DFT results

Calculations on the reaction In-O + H2 → In-H + H-O of one molecule with one In-O bond in glassy In2O3 (one site picked for a low TS, d(In–O) = 2.13 Å, CN(attacked In) = 5 O, CN(leaving O) = 4 In, ∠In–O–In = 102°, 112°, 141° to the bond) with PBE0-D3(BJ) on r²SCAN+rVV10 geometries (remark: a learned potential made the glass) yield a computed gap of the cell at Γ (before the molecule comes) of 2.91 eV and a computed gap of the cell at Γ (with the molecule beside it, before it reacts) of 2.83 eV.
Calculations on the reaction Si-O + NH3 → Si-NH2 + H-O of one molecule with one Si-O bond in glassy SiO_x at x = 1.5 (Si44O66 structural model) (one Si–O–Si linkage of 157° picked for low TS energy, reacting bond 1.63 Å, with 3 O and 1 Si on the attacked Si and 2 Si on the leaving O) with PBE0-D3(BJ) on r²SCAN+rVV10 geometries (remark: the glass is a bond-switching model) yield a computed gap of the cell at Γ (before the molecule comes) of 4.58 eV, a computed gap of the cell at Γ (with the molecule beside it, before it reacts) of 4.63 eV and a computed gap of the cell at Γ (in the product) of 4.54 eV.
With r²SCAN+rVV10, we obtain for the reaction Si-C + H2 → Si-H + H-C of one molecule with one Si-C bond in hydrogenated amorphous silicon carbonitride (SiCN:H) with 21% H (modelled as Si46N32C26H28) (at one 1.96 Å bond picked as typical, with the attacked Si bonded to 3 N and 1 C, and the leaving C to 4 Si at angles of 111°, 122° and 127° to the bond) (remark: the glass is a bond-switching model; this glass's gap and easiest reactions may be those of defects) a computed gap of the cell at Γ (before the molecule comes) of 3.15 eV, a computed gap of the cell at Γ (with the molecule beside it, before it reacts) of 3.15 eV, a computed gap of the cell at Γ (at the transition state) of 3.12 eV and a computed gap of the cell at Γ (in the product) of 3.13 eV.
With PBE0-D3(BJ) on r²SCAN+rVV10 geometries, we obtain for the reaction Si-O + H2 → Si-H + H-O of one molecule with one Si-O bond in glassy Al2SiO5 (for one 1.57 Å Si–O bond chosen for a low-energy transition state, attacked Si bonded to 4 O, leaving O bonded to 1 Si and 1 Al with a bond angle of 147°) (remark: a learned potential made the glass; the highest of 2 saddles; the attacked bond doesn't fully break) a computed gap of the cell at Γ (at the transition state) of 5.82 eV.
With PBE0-D3(BJ) on r²SCAN+rVV10 geometries, we obtain for the reaction P-O + HBr → P-Br + H-O of one molecule with one P-O bond in BPSG oxide with atomic ratios B/Si = 3/14 and P/Si = 2/14 (simulation cell Si28B6P4O75) (single P–O bond (1.58 Å) chosen for low TS and product energies, attacked P with 4 O neighbours, leaving O with 1 P and 1 Si neighbours at an angle of 137° to the bond) (remark: the glass is a bond-switching model; the highest of 2 saddles; a higher saddle may lie on the way) a computed gap of the cell at Γ (at the transition state) of 7.14 eV.
Calculations on the reaction Sr-O + HF → Sr-F + H-O of one molecule with one Sr-O bond in glassy SrTiO3 (one reaction site selected for a low transition state, bond length 2.55 Å, 6 O on the attacked Sr, 1 Ti and 3 Sr on the leaving O, angles to that bond at O of 93°, 100° and 143°) with PBE0-D3(BJ) on r²SCAN+rVV10 geometries (remark: a learned potential made the glass) yield a computed gap of the cell at Γ (before the molecule comes) of 5.50 eV.
With PBE0-D3(BJ) on r²SCAN+rVV10 geometries, we obtain for the reaction C=C + HBr → C(Br)-CH of one molecule with one C=C bond in a-C:H with a hydrogen content of 36 at.% (simulation cell C96H54) (at one 1.37 Å bond picked for a low product, with the attacked C bonded to 1 H and 2 C, and the double bond's other C to 3 C at angles of 108° and 127° to the bond) (remark: the glass is a bond-switching model; the molecule is no longer intact at the start) a computed gap of the cell at Γ (with the molecule beside it, before it reacts) of 2.33 eV.
With PBE0-D3(BJ) on r²SCAN+rVV10 geometries, we obtain for the reaction In-O + HCl → In-Cl + H-O of one molecule with one In-O bond in glassy InGaZnO4 (reacting bond 2.09 Å long, chosen for low transition-state and product energies, attacked atom In bonded to 5 O, leaving atom O bonded to 1 Zn and 2 In, angles 93° and 132° to the bond) (remark: a learned potential made the glass) a computed gap of the cell at Γ (before the molecule comes) of 3.42 eV.
Calculations on the reaction Si-O + NH3 → Si-NH2 + H-O of one molecule with one Si-O bond in glassy Hf2Si2O5N2 (single representative site, bond length 1.59 Å, bond angle 129° at the leaving O, nearest neighbors 4 O for the attacked Si and 1 Si and 1 Hf for the leaving O) with PBE0-D3(BJ) on r²SCAN+rVV10 geometries (remark: a learned potential made the glass; the highest of 2 saddles; a higher saddle may lie on the way) yield a computed gap of the cell at Γ (at the transition state) of 5.29 eV.
With PBE0-D3(BJ) on r²SCAN+rVV10 geometries, we obtain for the reaction Si-O + NH3 → Si-NH2 + H-O of one molecule with one Si-O bond in BSG (Si30B8O72, B:Si = 4:15) (attack at the Si of one SiO4 unit, 1.61 Å bond taken as typical, leaving O shared by 2 Si with a bridging angle of 153°) (remark: the glass is a bond-switching model) a computed gap of the cell at Γ (before the molecule comes) of 8.25 eV, a computed gap of the cell at Γ (with the molecule beside it, before it reacts) of 7.92 eV, a computed gap of the cell at Γ (at the transition state) of 7.51 eV and a computed gap of the cell at Γ (in the product) of 7.52 eV.
With PBE0-D3(BJ) on r²SCAN+rVV10 geometries, we obtain for the reaction Zr-O + H2 → Zr-H + H-O of one molecule with one Zr-O bond in glassy Zr2Al2O7 (at one representative 2.17 Å Zr–O bond, attacked Zr coordinated by 7 O, leaving O by 1 Al and 2 Zr at 97° and 107° to that bond) (remark: a learned potential made the glass; the attacked bond doesn't fully break) a computed gap of the cell at Γ (at the transition state) of 5.29 eV and a computed gap of the cell at Γ (in the product) of 5.34 eV.
With PBE0-D3(BJ) on r²SCAN+rVV10 geometries, we obtain for the reaction B-C + CH3OH → B-OCH3 + H-C of one molecule with one B-C bond in a-SiBCN (8 at.% H, Si28B24N54C8H10 supercell) (at one representative 1.6 Å B–C bond, attacked B coordinated by 2 N and 1 C, leaving C by 2 B and 2 Si at 92°, 118° and 121° to that bond) (remark: the glass is a bond-switching model; this glass's gap and easiest reactions may be those of defects) a computed gap of the cell at Γ (before the molecule comes) of 4.30 eV, a computed gap of the cell at Γ (with the molecule beside it, before it reacts) of 4.36 eV, a computed gap of the cell at Γ (at the transition state) of 4.32 eV and a computed gap of the cell at Γ (in the product) of 4.29 eV.
With PBE0-D3(BJ) on r²SCAN+rVV10 geometries, we obtain for the reaction Zn-O + HCl → Zn-Cl + H-O of one molecule with one Zn-O bond in glassy Zn2SiO4 (at one representative 1.95 Å Zn–O bond, attacked Zn coordinated by 4 O, leaving O by 1 Si and 2 Zn at 109° and 135° to that bond) (remark: a learned potential made the glass; the molecule falls apart with no barrier) a computed gap of the cell at Γ (in the product) of 4.83 eV.
With PBE0-D3(BJ) on r²SCAN+rVV10 geometries, we obtain for the reaction Si-O + H2 → Si-H + H-O of one molecule with one Si-O bond in glassy MgSiO3 (for one 1.56 Å Si–O bond chosen for a low-energy transition state, attacked Si bonded to 4 O, leaving O bonded to 1 Si and 1 Mg with a bond angle of 144°) (remark: a learned potential made the glass) a computed gap of the cell at Γ (before the molecule comes) of 6.43 eV and a computed gap of the cell at Γ (with the molecule beside it, before it reacts) of 6.56 eV.
Calculations on the reaction Si-O + H2 → Si-H + H-O of one molecule with one Si-O bond in glassy ZrSiO4 (for one 1.59 Å Si–O bond chosen for a low-energy transition state, attacked Si bonded to 4 O, leaving O bonded to 1 Si and 1 Zr with a bond angle of 126°) with r²SCAN+rVV10 (remark: a learned potential made the glass) yield a computed gap of the cell at Γ (before the molecule comes) of 4.37 eV and a computed gap of the cell at Γ (with the molecule beside it, before it reacts) of 4.37 eV.
Calculations on the reaction Sn-O + CH3OH → Sn-OCH3 + H-O of one molecule with one Sn-O bond in glassy SnO2 (representative scissile bond of 2.28 Å, attacked Sn center 6-fold coordinated by O, departing O 3-fold by Sn, angled 100° and 136° from that bond) with PBE0-D3(BJ) on r²SCAN+rVV10 geometries (remark: a learned potential made the glass; the molecule falls apart with no barrier) yield a computed gap of the cell at Γ (in the product) of 3.03 eV.
Calculations on the reaction Al-O + H2S → Al-SH + H-O of one molecule with one Al-O bond in glassy LaAlO3 (at one 1.8 Å bond picked for a low transition state and for a low product, with the attacked Al bonded to 4 O, and the leaving O to 1 Al and 2 La at angles of 105° and 107° to the bond) with PBE0-D3(BJ) on r²SCAN+rVV10 geometries (remark: a learned potential made the glass) yield a computed gap of the cell at Γ (before the molecule comes) of 6.00 eV.
With r²SCAN+rVV10, we obtain for the reaction W-O + HCl → W-Cl + H-O of one molecule with one W-O bond in glassy WO3 (scissile bond of 1.76 Å chosen to give a low-energy product, attacked W center 5-fold coordinated by O, departing O 2-fold by W with a bond angle of 126°) (remark: a learned potential made the glass; its cells are open ones, with large voids) a computed gap of the cell at Γ (before the molecule comes) of 2.59 eV.
With PBE0-D3(BJ) on r²SCAN+rVV10 geometries, we obtain for the reaction Y-O + HCl → Y-Cl + H-O of one molecule with one Y-O bond in glassy Y2O3 (for one 2.19 Å Y–O bond chosen for its low-energy transition state, attacked Y coordinated by 6 O, leaving O by 3 Y, Y–O–Y angles 113° and 124° to that bond) (remark: a learned potential made the glass) a computed gap of the cell at Γ (before the molecule comes) of 5.98 eV.
With PBE0-D3(BJ) on r²SCAN+rVV10 geometries, we obtain for the reaction Si-H + H2 → Si-H + H2 of one molecule with one Si-H bond in silicon-rich amorphous SiN:H network in which H makes up 13% of the atoms (Si52N56H16 cell) (at one 1.5 Å bond picked for a low transition state, with the attacked Si bonded to 1 H, 1 N and 2 Si, and the leaving H to 1 Si) (remark: the glass is a bond-switching model; a higher saddle may lie on the way) a computed gap of the cell at Γ (at the transition state) of 3.52 eV.
With PBE0-D3(BJ) on r²SCAN+rVV10 geometries, we obtain for the reaction Ge-O + HBr → Ge-Br + H-O of one molecule with one Ge-O bond in glassy GeO2 (for one 1.74 Å Ge–O bond chosen for its low-energy transition state, attacked Ge coordinated by 4 O, leaving O by 2 Ge, Ge–O–Ge angle 131°) (remark: a learned potential made the glass; the attacked bond doesn't fully break) a computed gap of the cell at Γ (in the product) of 3.98 eV.
Calculations on the reaction Ga-O + HF → Ga-F + H-O of one molecule with one Ga-O bond in amorphous Ga2O3 (at one 2.01 Å bond picked as typical, with the attacked Ga bonded to 6 O, and the leaving O to 3 Ga at angles of 107° and 131° to the bond) with PBE0-D3(BJ) on r²SCAN+rVV10 geometries (remark: a learned potential made the glass) yield a computed gap of the cell at Γ (before the molecule comes) of 4.38 eV.
With PBE0-D3(BJ) on r²SCAN+rVV10 geometries, we obtain for the reaction Si-H + NH3 → Si-NH2 + H2 of one molecule with one Si-H bond in hydrogenated amorphous silicon, with 10% H (modelled as H12Si108) (at one 1.5 Å bond picked for a low transition state, with the attacked Si bonded to H at 1.50, Si at 2.32, Si at 2.36 and Si at 2.37 Å, and the leaving H to 1 Si) (remark: a learned potential made the glass) a computed gap of the cell at Γ (before the molecule comes) of 2.23 eV, a computed gap of the cell at Γ (with the molecule beside it, before it reacts) of 2.23 eV and a computed gap of the cell at Γ (in the product) of 2.24 eV.